Task: estimate the Golden-rule ionisation rates on PBE orbitals with energies corrected to HSE06 result for 3C-C (thickness 10 µm, doping 2e15 cm⁻³).
Answer: hole ionisation threshold energy 7.74 eV

Task: estimate the Golden-rule ionisation rates on PBE orbitals with energies corrected to HSE06 result for 3C-GaN (22 µm thick, doping 2e15 cm⁻³).
Answer: hole ionisation threshold energy 4.15 eV

Task: estimate the Golden-rule ionisation rates on PBE orbitals with energies corrected to HSE06 result for a 10 um, 1E16/cm3 doped 3C-Al2GaInN4 drift region.
Answer: hole ionisation threshold energy 3.95 eV